First-principles data

Calculations on the etch step NF3(g) → F (on 2 Mo) + NF2 (near the surface, with no covalent bond to it) (NF3 breaking its N-F bond) on monolayer MoS2, with one top S in 16 missing (1.40 nm² cell) with HSE06-D3(BJ)//r2SCAN+rVV10 (remark: not checked against measurements) yield an adsorption energy E_ads before reaction (negative = exothermic) of -0.17 eV. With transition-state theory on ωB97M-V//r2SCAN+rVV10, we obtain for the etch step (*N)2SiF2 + HF(g) + NH3(g) → (*N)SiF3 + *NH + NH3(g) (HF breaking the Si-N back bond, with NH3 as the proton's relay; once the site has reacted with 1 HF; the site also has a dative bond to *NH2) on β-Si3N4(0001) surface with 6.0 NH2 and 6.0 NH groups per nm² (1.50 nm² cell) (remark: r2SCAN+rVV10 missed its lab check on barriers) a log10 k (k in s⁻¹) at 25 °C, starting from the adsorbed state of -12.7, a log10 k (k in s⁻¹) at 250 °C, starting from the adsorbed state of -2.0 and a log10 k (k in s⁻¹) at 600 °C, starting from the adsorbed state of 3.7. With r2SCAN+rVV10, we obtain for one sodium atom on an unsupported 1T-phase HfS2 monolayer with one sulfur vacancy on the upper side (where it lands from below) (remark: this method missed its lab check) an out-of-plane position relative to the sheet center plane of -3.18 angstrom. Calculations on Co interstitial in carbon-doped oxide (SiCOH) with CH3:Si = 2:3 (mean over cells' lowest sites) with DFT-r2SCAN (remark: not checked against measurements; the glass is a bond-switching model) yield a (+2/+1) defect level above the top of the valence band of 1.39 eV, a (+1/0) defect level above the top of the valence band of 3.81 eV and an acceptor ionization energy (0/-1) of 4.80 eV. With ωB97M-V//ωB97X-D3(BJ), we obtain for gaseous HfCpH (name: (cyclopentadienyl)hydridohafnium) (remark: a ground state's spin is unsure; spin-contaminated; a structure keeps a stray imaginary mode) a ΔE_elec(triplet − singlet) of 0.19 eV. Calculations on an O atom (neighbours Ga at 1.80 Å (which has 4 O), Zn at 1.94 Å (4 O), In at 2.12 Å (5 O)) in a-InGaZnO4 (cooling rate 270 K/ps) (defect-free, quenched sample 2, 1 eV broadening, energy scale calibrated to ZnO's measured peak) with r2SCAN with half a core hole (remark: not checked against measurements; a learned potential made the glass) yield an oxygen K-edge photoabsorption cross section at peak 1 of 3 of 0.98 Mb, an O K-edge XANES peak height (absolute cross section, 2nd of 3 peaks) of 0.91 Mb and an oxygen K-edge X-ray absorption cross section at peak 3 of 3 of 0.79 Mb. Calculations on the jump of one solute In atom into a neighboring Ru vacancy in Ru (P63/mmc) (2.7 Å jump with fractional vector 1, 1, 0) with RPBE + a wind-force scattering model (remark: the same calculation in r2SCAN missed its lab check; its sign is often wrong in transition metals) yield an electron-wind parameter K = ρZ_wind for I ∥ jump vector, counted negative when the wind drives the atom along the electron flow of 58 μΩ-cm. Calculations on the reaction CH3CHCH2* → CH3CHCH* + H* on Ir(111) with r2SCAN+rVV10//rev-vdW-DF2 (remark: the same calculation in rev-vdW-DF2 missed its lab check) yield an E_TS − E_IS, with the adsorbed reactant as initial state of 0.17 eV and a TS energy vs. gas-phase reactant of -1.42 eV. With LAK on r2SCAN geometries, we obtain for an O atom (neighbours Ga at 1.88 Å (which has 4 O), Ga at 1.93 Å (5 O), Zn at 1.97 Å (3 O); 3.16 Å from the defect) at an O vacancy (charge +1; the missing O was bonded to 4 Zn; nearest metals Zn at 1.7 Å, Zn at 1.7 Å, Zn at 2.2 Å, Zn at 3.2 Å and Zn at 3.3 Å) in non-crystalline Ga-Zn oxide of metal composition Ga:Zn = 1:2 (remark: a learned potential made the glass; the structure isn't a minimum in HSE06; this form is never the stable one in HSE06) a s contribution to the local spin moment in the PAW sphere of 0.005 electrons and a p component of the local spin magnetization in the PAW sphere of 0.038 electrons. With transition-state theory on HSE06-D3(BJ)//r2SCAN+rVV10, we obtain for the reaction O-H* + Mo(PhEt)2 → O-Mo(PhEt)(PhEt·H)* (Mo(PhEt)2 = bis(ethylbenzene)molybdenum) at a full inhibitor layer of acetic acid (bound by AcOH + OH* → C2H3O2* + H2O; 3.4 per nm²) on amorphous SiO2 with 4.1×10¹⁴ OH/cm² (1.45 nm² cell, gas at 10 Pa) (remark: not checked against measurements; a spectator ligand has slipped on or left its metal; one patch of a glass that a learned potential made; the product can fall back, so it assumes a further step that takes 1 s; the slab has a lower form; with estimated vibrations) a log10 of the site-normalised net rate (s⁻¹) at 150 °C, parallel reactions not considered of -35.4, a log10 of the site-normalised net rate (s⁻¹) at 250 °C, parallel reactions not considered of -31.6 and a log10 of the site-normalised net rate (s⁻¹) at 350 °C, parallel reactions not considered of -29.1. With DFT-r2SCAN, we obtain for the V_Ni defect in NiAl3 (No. 62) a relaxation volume V_rel calculated with a supercell of 128 lattice sites of -3.9 Å^3. With RPBE, we obtain for H2O adsorbed on Mo(110)-(2×1)-O with 0.5 ML O in threefold hollows (coverage 0.89 per nm², intact) a minimum O-Mo distance between adsorbate O and surface Mo of 2.46 angstrom. With rev-vdW-DF2, we obtain for the sublimation Ga2(C7H8NO)2(Me)4(s) → Ga2(C7H8NO)2(Me)4(g) (C7H8NO has SMILES CC([O-])c1ccccn1) (molecular crystal, space group P2/c, 2 formula units per primitive cell) (remark: this method missed its lab check on differences between like compounds; this functional's sublimation energies depend on the pseudopotentials) a sublimation energy at 0 K without ZPE of 151.4 kJ mol⁻¹, a ΔH_sub(298 K) estimated as ΔE_static − 2RT of 146.5 kJ mol⁻¹, a cohesive energy of the crystal relative to unrelaxed molecules of 159.8 kJ mol⁻¹ and an energy change upon gas-phase geometry optimization of a molecule extracted from the crystal of -8.4 kJ mol⁻¹. Calculations on the gas-phase reaction RuO4 + SiH3OH → RuO3(OSiH3)(OH) (second reactant: a molecular model of a lone silanol, in its smallest model; surface modeled: silica) with transition-state theory with Eckart tunneling on ωB97M-V//ωB97X-D3(BJ) (remark: not checked against measurements) yield a log10 of the per-collision reaction probability at 100 °C in the high-pressure limit of -21.3, a log10 of the per-collision reaction probability at 200 °C in the high-pressure limit of -17.8, a log10 of the per-collision reaction probability at 300 °C in the high-pressure limit of -15.5 and a log10 of the per-collision reaction probability at 400 °C in the high-pressure limit of -13.9. Calculations on an fcc polycrystalline Rh interconnect with a 1 nm dielectric liner (trench twice as deep as wide, 295 K, diffuse walls, grains as long as the conductor is wide) with r2SCAN + a Boltzmann-Landauer line model (remark: not checked against measurements; some of the line model's inputs missed their lab checks; the comparison may favor copper; the functionals differ widely on the bulk resistivity) yield a resistance ratio versus Cu with 1 nm liner at 10 nm trench width of 1.30, a resistance ratio versus Cu with 1 nm liner at 20 nm trench width of 1.52 and a resistance ratio versus Cu with 1 nm liner at 50 nm trench width of 1.94. With BEEF-vdW on rescaled rev-vdW-DF2 geometries, we obtain for substitutional Al at the Ir site 0.8 Å below the Si-terminated IrSi(011) surface (axes b < a < c) (remark: the same calculation in rev-vdW-DF2 missed its lab check on pure metals) a substitution energy of Al for Ir relative to bulk Al and bulk Ir of 0.26 eV. With ωB97M-V/SMD//B3LYP-D4, we obtain for TS1 for Si–N bond cleavage in Si(OH)2F–NHSiH3 (silicon nitride cluster model) by OH⁻ in water (3 further explicit waters, etchant at 1 mol/L, associative path; at this point: Si-O forms and 2 H transfers) a Si(central)–N(leaving) Wiberg index of 0.75, a partial charge on the central Si from IAO population analysis of 1.89 e, a leaving N atom charge (IAO) of -1.20 e and a forming-bond Si–O Wiberg index of 0.24. Calculations on a vacancy of Zn next to interstitial H in wurtzite ZnO (P63mc) (charge -1, Cs symmetry, local vibrational mode: the 2nd highest of 5 found about its light atoms, a bend or wag of H across its bond to O) with DFT-r2SCAN (remark: further local modes may be missing) yield a proportion of the vibrational mode's kinetic energy localised on the hydrogen of the defect of 0.92, a modal KE fraction (O neighbour, 0.98 Å from defect H) of 0.07 and a polar angle θ of the displacement relative to c (defect H) of 20 deg. Calculations on a single Mo atom on free-standing graphene with a V4 pore formed by removing a C atom together with its three nearest neighbours, 6 rim atoms each capped by one H with r2SCAN+rVV10 (remark: this method missed its lab check; may not be converged) yield a ΔE_TS for atom permeation, referenced to the gas-phase atom of -1.24 eV, an energy of the penetration transition state referenced to bulk Mo of 4.75 eV and a ΔE_TS for passing through the sheet (ref. adatom on pristine sheet) of -0.94 eV. With r2SCAN+rVV10, we obtain for HCOOH adsorbed on the hydrogen-terminated Si0.5Ge0.5(100) surface with a (2×1) dimer reconstruction and a single H on each dimer atom (coverage 0.82 per nm², intact) (remark: one random arrangement of the alloy; at best metastable, as a reacted form is lower in r2SCAN+rVV10) a distortion energy of the surface on adsorption of 0.01 eV, a deformation energy of the adsorbate of 0.01 eV, an interaction energy between the distorted adsorbate and distorted surface of -0.35 eV, a nonlocal correlation contribution to the adsorption energy (dispersion) of -0.17 eV, a change in zero-point vibrational energy on adsorption of 0.02 eV and a highest adsorbate harmonic frequency of 3509 cm-1. With DFT-r2SCAN, we obtain for an O atom (of a hydroxyl; neighbours In at 2.20 Å (which has 5 O), In at 2.22 Å (6 O), In at 2.25 Å (5 O); H at 0.971 Å; 0.97 Å from the defect) at interstitial H (charge -1; as a hydroxyl; nearest metals In at 2.4 Å, In at 2.5 Å, In at 2.5 Å, In at 2.6 Å and In at 3.1 Å) in In-Ga-Zn oxide (amorphous, 10:1:1 metal atomic ratio) (remark: not checked against measurements; a learned potential made the glass; it may ionize in a larger cell; metals trap two of the electrons, and in HSE06 such forms are almost never as stable as charge +1; includes a lasting rearrangement of the glass; without the cell's charged background, about 0.2 eV higher per unit of positive charge; with the core hole its sign may differ) an initial-state O 1s core-level binding energy shift relative to the O average in the defect-free film of 1.48 eV and an initial-state O 1s core-level binding energy shift relative to the same atom in the defect-free structure of 1.74 eV. With r2SCAN+rVV10, we obtain for a 2-atom Mo cluster on graphene (lowest flat-lying form) a shortest Mo-Mo internuclear distance in the cluster of 2.05 angstrom, a nearest-neighbor distance to a surface C atom of 2.31 angstrom, a Σq_Bader over the cluster atoms of 0.77 e, a Hirshfeld-partitioned net spin moment on the supported cluster of 1.2 μB and an E_adh, frozen free-cluster reference (positive = bound) of 0.53 eV. Calculations on a surface Cu atom (bonded to 9 Cu, and to Mg of the adsorbate; level with the adsorbate-free surface's top heavy atom; one of 4 alike) beside intact adsorbed MgCp2 on pristine copper (111) substrate (coverage 1.14 per nm²) with r2SCAN on r2SCAN+rVV10 geometries (remark: partly dissociated, with a bond stretched by over 18%; at best metastable, as a reacted form is lower) yield a Bader atomic charge q(Cu) in the electronic ground state of -0.08 e, a Bader charge on Cu in the core-hole state, including the charge of the hole of 0.40 e and an initial-state ΔBE(Cu 2p3/2) range across like atoms (max − min) of 0.31 eV. With RPBE-D3(0) on r2SCAN+rVV10 geometries, we obtain for one Ne atom on free-standing graphene with a divacancy whose 4 rim atoms are replaced by O (remark: r2SCAN+rVV10 missed its lab check on the few such cases measured; partly strain, at r2SCAN+rVV10's lattice constant) a ΔE (free gas → permeation TS) of 2.92 eV and an energy difference between the permeation transition state and the physisorbed state of 2.96 eV. With HISS, we obtain for an O vacancy with 2 N in place of 2 O beside it near the interface of amorphous HfO2 on amorphous InGa3Zn2O8 (0.2 Å into the amorphous HfO2 from interface 1) (remark: one site in one model; the glass itself may hold the carrier; includes a wider rearrangement of the stack; the same calculation in HSE06 missed its lab check) a defect level (+2/0) above E_V of a-InGa3Zn2O8 of 3.12 eV. With binary-encounter-Bethe (BEB) theory on Hartree-Fock orbitals with an ωB97M-V threshold, we obtain for gaseous InMe(NEt2) (name: (diethylamido)(methyl)indium) (remark: not checked against measurements) a peak value of the total electron ionisation cross-section Q_ion of 20.3 Å² and an electron energy at the ionization cross section maximum of 74 eV. Calculations on the reaction Ti(CH3C(CH2)CH3)Br3* → TiBr3* + CH3C(CH2)CH3* on Al-terminated γ-TiAl(110) with harmonic transition-state theory on RPBE//rev-vdW-DF2 (remark: may include the slab's own magnetism; the barrier may be far too high, as the path may not begin at the reactant's lowest pose; no saddle, as the path falls straight to the products) yield a log10 of the rate constant of the forward reaction in s⁻¹ at 200 °C of 13.0, a log10 of the rate constant of the forward reaction in s⁻¹ at 300 °C of 13.1, a log10 of the rate constant of the forward reaction in s⁻¹ at 400 °C of 13.1 and a lg(k_rev/s⁻¹) at 300 °C, site-normalised, unit coverages of 5.2. Calculations on InBi (P4/nmm) with PBEsol + Boltzmann transport with electron-phonon scattering (remark: the same calculation in r2SCAN missed its lab check on Hall coefficients for a constant mean free path; without dispersion, so weakly bound layers or chains may lie too far apart; the functionals disagree on the Hall coefficient's sign) yield an ordinary Hall effect (OHE) coefficient in a weak a-axis magnetic field at 295 K (negative for electrons) of 3.82 ×10⁻¹⁰ m³/C, a low-field ordinary R_H (295 K, H ∥ c) of -1.89 ×10⁻¹⁰ m³/C, an ordinary Hall effect (OHE) coefficient averaged over orientations at 295 K (weak field, negative for electrons) of 1.92 ×10⁻¹⁰ m³/C and a phonon-limited μ_H at 295 K (from directional averages) of 6.9 cm2/V·s. Calculations on one NO molecule in PSG with a 1:8 P:Si atomic ratio (modeled as Si32P4O74) (at one cell's bottleneck, in a ring of 9 Si, 1 P and 10 O atoms, centred 1.48 Å from the nearest atom of the undisturbed glass, closest contact N to O 2.53 Å) with r2SCAN+rVV10 (remark: not checked against measurements; the glass is a bond-switching model; the search can miss sites where the gas takes an electron or reacts) yield a permeation barrier (highest point on the lowest-barrier path through the glass, relative to the free gas) of 0.65 eV, a bottleneck energy of the easiest diffusion path through the glass, relative to the most stable site of 1.05 eV and a ZPVE contribution to the permeation energy barrier of 0.05 eV. Calculations on a suspended (110)-oriented film, 0.63 nm in thickness, of AlRh (No. 221) (3 atomic layers) with RPBE on rescaled r2SCAN geometries (remark: this method missed its lab check on elements' work functions) yield a workfunction ϕ of 4.62 eV. With RPBE//rev-vdW-DF2, we obtain for dissociation of adsorbed CH3CH into adsorbed CH3C and an adsorbed H atom on Si-terminated MnP-type RhSi(011) (axes b < a < c) (remark: not checked against measurements) an energy of reaction with all species adsorbed separately of 0.91 eV. Calculations on the Al_N defect in TiN (No. 225) (rich limits set by the pure elements or spontaneous vacancies, ignoring other compounds) with PBEsol on r2SCAN geometries (remark: not checked against measurements) yield a dissolution energy of Al from bulk Al (Ti-rich) of 6.04 eV and a dissolution energy of Al from bulk Al (N-rich) of 8.58 eV.